Calculated properties

Formula & Symmetry & Method & Formation enthalpy [eV atom⁻¹] \\
\hline
Ag2CdPbS2Se2 & Fmm2 & r²SCAN+SOC & -0.32 \\